DFT results

Q: What does rigid-ion Morse (force field) give for ZrTiSi2O8 in P-4m2?
A: The ΔH_mix relative to TiSiO4 (F-43m) and ZrSiO4 (F-43m) is 11.17 meV/atom.